| formula | case | method | remark | result |
|---|---|---|---|---|
| La,Ce-codoped t-ZrO2 (P42/nmc) with 6.25% La and 3.12% Ce on the cation sublattice and 1.56% of O sites vacant for charge compensation | fully relaxed Zr29La2CeO63 supercell, one special quasi-random structure | HSE | the same calculation in r2SCAN+rVV10 missed its lab check; the tetragonal cell is distorted, and is tetragonal only on average | mean static dielectric constant at fixed strain 39.3; lowest eigenvalue of the clamped static dielectric tensor 22.9; intermediate principal value of the clamped static dielectric tensor 41.0; highest principal static relative permittivity at constant strain 54.1 |
| Si0.5Ge0.5(100)-(2×1), with one H on each dimer atom | etch step (*Ge)(*GeH)(*Si)SiH + H2O(g) → (*Ge)(*Si)SiH(OH) + *GeH2 (H2O breaking the Si-Ge dimer bond), at a site where one Si atom starts bonded to H at 1.49, Si at 2.36, Ge at 2.40, Ge at 2.45 Å, 1.22 nm² cell | transition-state theory on ωB97M-V//r²SCAN+rVV10 | r2SCAN+rVV10 missed its lab check on barriers; one random arrangement of the alloy | log10 of the gas-surface reaction rate per open site in s⁻¹ at 1 Torr and 25 °C, gas phase as the initial state -15.8; log10 of the gas-surface reaction rate per open site in s⁻¹ at 1 Torr and 250 °C, gas phase as the initial state -7.8; log10 of the gas-surface reaction rate per open site in s⁻¹ at 1 Torr and 600 °C, gas phase as the initial state -3.5; common logarithm of the elementary-step rate constant in s⁻¹ at 25 °C, referenced to the adsorbed state -9.4; common logarithm of the elementary-step rate constant in s⁻¹ at 250 °C, referenced to the adsorbed state -0.6 |
| SiCl2I* ⟶ SiClI* + Cl* at the Si-terminated (011) facet of PtSi (lattice constants b < a < c) | - | optB88-vdW//rev-vdW-DF2 | not checked against measurements | ΔrE for separately adsorbed species -0.37 eV |
| amorphous In-Ga oxide (In:Ga = 1:1) | O atom (bonded to 3 In and 1 Ga at 1.90 to 2.29 Å), defect-free, quenched sample 1 | LAK on r²SCAN geometries | such values missed their lab check; a learned potential made the glass; the sign means little, as η is near 1 | C_Q(¹⁷O) -0.53 MHz |
| clean TiN(100) | reaction [C5H7O2]* + Ru(tmm)(CO)3 → [C5H7O2]Ru(tmm)(CO)2* + CO (Ru(tmm)(CO)3 = tricarbonyl(trimethylenemethane)ruthenium) at a full inhibitor layer of acetylacetone (enol) (bound by Hacac → C5H7O2* + ½ H2; 3.4 per nm²), less one molecule per cell,, 1.78 nm² surface unit cell | rev-vdW-DF2//r²SCAN+rVV10 | not checked against measurements; a structure isn't fully relaxed; from a constrained structure, not a true saddle | ΔE‡ relative to the separated reactants 2.34 eV |
| amorphous Si42C10O64 cell representing H-free SiOC with 9 at.% C | reaction Si-C + H2O → Si-OH + H-C of one molecule with one Si-C bond, at one 1.94 Å Si–C bond selected for a low transition-state energy, attacked Si coordinated by 3 O and 1 C, leaving C by 4 Si at 106°, 110° and 114° to that bond | rev-vdW-DF2 on r²SCAN+rVV10 geometries | barely checked against measurements; the glass is a bond-switching model; probably about 0.2 eV too low, to judge by coupled cluster on molecules | transition-state energy relative to the gas-phase molecule and pristine glass 0.66 eV; ETS − E(lowest state of the molecule beside the bond) 1.17 eV |
| SiO2 on the polar planes of GaN | N atom (bonded to 4 Ga at 1.89 to 2.17 Å; 1.9 Å from the defect's centre; 1.2 Å into the GaN from the interface at the Ga face (0001) of GaN) at a Ga dangling bond (backed by three N) (charge +1; 1.1 Å into the GaN from the interface at the Ga face (0001) of GaN) in a stack | r²SCAN ΔSCF on HSE06 geometries | atoms' shifts narrowly missed their lab check; one small model of the interface | N 1s binding energy minus its average over interior sites of the GaN without the defect 1.06 eV |
| bare m-HfO2(-111) | reaction HfCl4 → HfCl3* + Cl* (dissociative adsorption), surface cell area 1.31 nm² | transition-state theory on HSE06-D3(BJ)//r²SCAN+rVV10 | r2SCAN+rVV10 missed its lab check on barriers; a lower path may exist | log k (base 10, s⁻¹) referenced to the adsorbed state, T = 100 °C 2.0; log k (base 10, s⁻¹) referenced to the adsorbed state, T = 200 °C 4.2; log k (base 10, s⁻¹) referenced to the adsorbed state, T = 300 °C 5.7; log k (base 10, s⁻¹) referenced to the adsorbed state, T = 400 °C 6.7 |